DFT results

formula; space group; case; functional; remark; result
Si dangling bond (backed by three O) with Al in place of the Si near the interface of SiO2 on Si0.5Ge0.5(001) strained to Si; -; in the amorphous SiO2, 3.2 Å away from interface 2; DFT (r2SCAN); "one site in one model; shallow levels aren't counted"; stable charge state q for EF anywhere in the Si0.5Ge0.5 band gap 0.00 e
Cl-covered GaN(0001), θ = 0.75 per top Ga atom; -; one impact of a neutral 25 eV Ar atom, 0° incidence (along the normal), aimed 0.1 Å from the top Ga atom, passing an Cl 1.8 Å above the top at 1.78 Å and another Cl 1.8 Å above the top at 1.85 Å, slab temperature 0 K; r2SCAN molecular dynamics; "not checked against measurements; the total energy wasn't well conserved; one trajectory, not a mean"; "final kinetic energy of the scattered Ar atom 1.57 eV; percentage of initial kinetic energy retained by the reflected argon 6.3 %; kinetic energy of the Cl ejected from the front 1.45 eV"
C-doped BAs (F-43m, 3.12% of B sites substituted, 1.1×10²¹ cm⁻³); -; neutral dopants arranged periodically, fixed undoped r2SCAN cell, without spin-orbit interaction; DFT (r2SCAN); not checked against measurements; "conduction band edge shift ΔEc on doping (lowest split level) -0.165 eV; lowest-sublevel spectral weight of the split conduction band minimum (CBM) 64 %; doping-induced energy shift of the second level from the bottom of the split CB edge manifold -0.018 eV; unfolding weight of the second CBM sublevel in order of increasing energy 28 %; doping-induced shift of the third-lowest CBM sublevel 0.683 eV; spectral weight of the third-lowest level into which the conduction band edge splits 8 %"
reaction Mo(N(CH3)2)4* → Mo(N(CH3)2)3* + N(CH3)2* on Mo(321) precovered with 7.2 C per nm²; -; surface cell area 1.67 nm²; r2SCAN+rVV10//rev-vdW-DF2; "this method puts whole depositions too far uphill; the surface itself rearranges; an adsorbed state may be short-lived"; ΔrE for separately adsorbed species -2.78 eV
alpha-Al2O3; -; substitutional C on the Al site (CAl), total magnetization (μB): 0 for q = +1, 1 for q = 0; hybrid DFT (HSE06); such barriers missed their lab check, and real ones can be far lower; "classical e⁻ capture barrier (CCD curve crossing, q_initial = +1) 0.63 eV; electron capture barrier from Marcus theory (initial charge state +1) 0.24 eV; classical thermal barrier for hole capture from the 1D configuration-coordinate model, starting charge state 0 1.12 eV; Marcus hole-capture barrier, q = 0 0.96 eV"
hydroxylated anatase TiO2 (001) facet with 4.7 singly coordinated OH groups per nm²; -; "Ti atom (in C3H8O2Ti; bonded to 2 O, and to 2 O of the surface) of the adsorbed product of the step (O)2Ti(OiPr)2* + H2O → (O)2Ti(OH)(OiPr)* + iPrOH (earlier: Ti(OiPr)4 binds at O-H and loses OiPr as iPrOH, then the grafted group loses OiPr as iPrOH to another O-H), 0.78 nm⁻² coverage"; HSE06 ΔSCF on r2SCAN+rVV10 geometries; "its lab check passed, but had no case like this; the real surface's full reconstruction is left out; its calibration, in a metal, may not carry over; the product may have lower forms; less sure for a transition metal in a compound"; BE(Ti 2p3/2) relative to E_vac of the surface prior to adsorption (single-line experimental calibration) 462.95 eV
wurtzite ZnS doped with 4.17% Mg on the cation sites; -; stress-free, single Zn46Mg2S48 special quasirandom structure, collective polarization reversal through the hexagonal-BN-like intermediate; r2SCAN+rVV10; "this method missed its lab check; real films switch at far lower fields"; "intrinsic Ec from the steepest slope of the path (forward) 33.7 MV/cm; backward-switching intrinsic Ec, from the steepest gradient of the energy–polarization path 33.7 MV/cm"
zero-bias MIM junction of FE Hf0.5Zr0.5O2(001) (Pca2_1) with Mo(110) on both sides; -; N = 8 cation planes, ordered alloy, bcc Mo electrodes strained to the film, abrupt, single domain, P zero in cubic fluorite, top interface with a complete Ta outermost cation layer and 1/2 added O per outermost cation, P pointing toward the bottom interface; r2SCAN+rVV10; not checked against measurements; Δ(E_CBM − EF) at the top interface relative to the stoichiometric termination 0.56 eV
Ge; -; O hopping between interstitial positions, path: the lowest for long-range travel, charge 0; DFT (r2SCAN); this method missed its lab check; "ΔP_min, lowest principal value of the transition-state elastic dipole tensor less the orientational average of the ground-state one (P > 0 for expansion) -8.8 eV; middle eigenvalue of ΔP = P_saddle − ⟨P_ground state⟩, with ⟨ ⟩ the average over orientations (positive for lattice expansion) 0.6 eV; highest principal value of the activation elastic dipole tensor (saddle point minus orientation-averaged ground state, positive for expansion) 5.8 eV"
Re; P6_3/mmc; vacancy-assisted Mn migration, on the Re sublattice, in a pair with one Re vacancy; PBEsol on r2SCAN geometries; not checked against measurements; "3D migration barrier 1.60 eV; E_saddle,max (solute hops) − E_min (solute–vacancy pair) 1.44 eV; solute–vacancy binding energy (positive = attractive) 0.05 eV"
the reaction Zr(N(CH3)2)3Cp(g) + Si2H6(g) → ZrSi2(s) + 3 CH3NCH2(g) + 5/2 C2H4(g) + 2 H2(g); -; -; RPBE//rev-vdW-DF2; this method missed its lab check, putting depositions too far uphill; "reaction energy without zero-point or thermal corrections 2.59 eV; thermodynamic driving force as ΔG of reaction at 200 °C, each gas at 1 bar -1.39 eV; thermodynamic driving force as ΔG of reaction at 300 °C, each gas at 1 bar -2.16 eV; thermodynamic driving force as ΔG of reaction at 400 °C, each gas at 1 bar -2.93 eV"
monoclinic HfO2; -; Si–W complex (SiHf–WHf), charge 0, C1 symmetry, local vibrational mode: the 2nd highest of 2, mainly a stretch of O-Si; DFT (r2SCAN); may lie within the host's longitudinal optical band; "fraction of the mode's kinetic energy on one O atom 1.66 Å from the defect Si atom 0.59; kinetic energy distribution (KED) fraction for the Si atom in the defect 0.24; fraction of the mode's kinetic energy on one O atom 1.72 Å from the defect Si atom 0.04"
a-In–Ga–Zn–O with cation ratio In:Ga:Zn = 3:1:1; -; "O atom (bonded to 3 In and 1 Ga; 3.92 Å from the defect) at an O vacancy with one H 3.6 Å away (charge -1; as H on metal; the missing O was bonded to 3 In; the metals nearest to the vacant site are Ga at 1.7 Å, In at 1.7 Å, In at 2.3 Å, In at 3.1 Å and In at 3.1 Å)"; HSE06 on r2SCAN geometries; "such values missed their lab check; a learned potential made the glass; it may ionize in a larger cell; metals trap two of the electrons, and in HSE06 such forms are almost never as stable as charge +1"; oxygen-17 quadrupolar coupling C_Q 1.92 MHz
m-ZrO2; -; Cl–La complex (ClO–LaZr), charge +2, on the O site with 3 Zr at 2.05 to 2.16 Å, atom: O with 1 Cl at 1.81 Å, 2 Zr at 2.20 to 2.27 Å and 1 La at 2.43 Å, 1.8 Å from the defect; PBEsol ΔSCF on r2SCAN geometries; such values missed their lab check; "O 1s BE shift referenced to the same crystallographic site in the pristine host 1.59 eV; O 1s core-level binding energy shift relative to the average over O sites in the perfect crystal 1.37 eV"
W_2 supported on Si(100)(2×1)-Cl, two Cl per dimer (one on each dimer atom); -; energetically lowest form found, including reactive binding to the surface; r2SCAN+rVV10; "this method missed its lab check; it reacts with the surface, and a lower structure may well be missing"; "formation energy per atom with respect to bulk metal 2.47 eV; binding energy per atom relative to free atoms (positive = bound) 5.89 eV"
Nb impurity at the (10-13) symmetric tilt boundary with [1-210] tilt axis in hexagonal close-packed Ru; -; most compressed Ru substitutional site, solute coverage 1/0.67 nm⁻²; DFT (r2SCAN); this method missed its lab check; segregation energy ΔE_seg from a bulk Ru substitutional site (negative if bound) 0.11 eV
the aqueous cleavage of the Si-Si bond of SiH(OH)2-SiH3 (a cluster model of silicon) by water (helped by H3PO4); -; 3 further explicit waters, etchant at 1 mol/L, direct path with no adduct; ωB97M-V/C-PCM//B3LYP-D4; "this method missed its lab check; the change with temperature is unreliable"; "log10 of the pseudo-first-order Eyring rate constant per bond in s⁻¹ at 80 °C and 1 mol/L etchant -4.0; log10 of the pseudo-first-order Eyring rate constant per bond in s⁻¹ at 160 °C and 1 mol/L etchant -2.8"
the gas-phase protolysis Cu(P(CH3)3)Cp + HCOOH → Cu(P(CH3)3)(HCOO) + CpH; -; -; ωB97X-D3(BJ); -; "reaction entropy ΔSr (298 K, 1 bar) 21.2 J/(mol K); zero-point energy correction to the reaction enthalpy -1.6 kJ/mol"
amorphous In-Ga-Zn oxide (In:Ga:Zn = 1:2:1); -; "Zn atom (bonded to 4 O; 3.23 Å from the defect) at interstitial H (charge +1; as a hydroxyl; nearest metals In at 2.6 Å, Zn at 2.7 Å, In at 2.8 Å, Zn at 2.9 Å and In at 3.0 Å)"; HSE06 on r2SCAN geometries; "such values missed their lab check; a learned potential made the glass"; electric quadrupole interaction constant C_Q(⁶⁷Zn) 32.4 MHz
SiO2/Si0.75Ge0.25(001) strained to Si; -; "Si vacancy (charge -1; spin moment 1 μB; 3.4 Å into the Si0.75Ge0.25 from the interface; nearest its centre are Si at 0.3 Å, Si at 2.1 Å and Si at 2.4 Å) in a stack"; PBEsol on HSE06 geometries; "atoms' shifts narrowly missed their lab check; one small model of the interface; the alloy is an ordered stand-in; atoms move off their sites; a bond of the stack has broken; the defect has rebonded away from its first site"; "initial-state Si 2p XPS shift produced by the defect at a single atomic site 3.7 Å from its center -0.28 eV; initial-state Ge 2p XPS shift produced by the defect at a single atomic site 3.7 Å from its center -0.20 eV; change in Si 2p binding energy on introducing the defect (initial-state model, single-atom value, 3rd highest among 3 kinds of site 3.8 Å from the defect centre) -0.43 eV; initial-state Si 2p shift from the defect for the 2nd highest-valued of 3 atom sorts at 3.8 Å from the defect's centre, averaged over 2 atoms -0.27 eV; defect-induced ΔEB(Si 2p) (initial state, one atom 3.8 Å from the defect center, highest of 3 distinct values there) -0.21 eV; initial-state O 1s BE shift due to the defect for the atom with the lower of 2 distinct values 3.8 Å from its center -0.27 eV"
a-SiC:H with 42 at.% H (modeled as Si40C44H60); -; reaction Si-Si + H2S → Si-SH + H-Si of one molecule with one Si-Si bond, attack on one representative Si center with 1 H, 2 C and 1 Si neighbors, breaking its 2.39 Å bond to Si with 2 C and 2 Si neighbors at 95°, 115° and 130° to that bond; r2SCAN+rVV10; "barely checked against measurements; the glass is a bond-switching model; other bonds change too; probably about 0.2 eV too low, to judge by coupled cluster on molecules"; "TS energy (relative to the isolated molecule and bare glass) 2.94 eV; barrier height from the molecule's lowest-energy configuration adjacent to the bond 2.61 eV"
second transition state in the aqueous cleavage of the Si-N bond of SiF2-NH in the ring SiF2NH(SiH2NH) (a cluster model of silicon nitride) by HF; -; "3 further explicit waters, etchant at 1 mol/L, associative path; at this point: 2 H transfers"; B3LYP-D4/C-PCM; -; "Si–N_LG distance (LG: leaving group) 1.787 angstrom; imaginary frequency magnitude 505 1/cm"
a shorted capacitor of tetragonal (P4mm) PbTiO3 (001) between Au(001) electrodes; -; 17 cation planes thick, ending in PbO, fcc Au strained to fit the film, abrupt single-domain model; PBEsol on r2SCAN+rVV10 geometries; "the same calculation in HSE06 missed its lab check; the electrode is strained by up to 5.7%"; "electron Schottky barrier height with polarization pointing away from the interface 1.31 eV; electron Schottky barrier height with polarization pointing toward the interface 0.31 eV; p-type Schottky barrier with polarisation pointing away from the interface 0.32 eV; φBp at the interface where P points from the film into the electrode 1.32 eV"
single Zn adatom at an A step (with a square microfacet) of Cu(111); -; -; r2SCAN+rVV10; -; total-energy difference, adatom at the base of the step minus adatom on the terrace -0.562 eV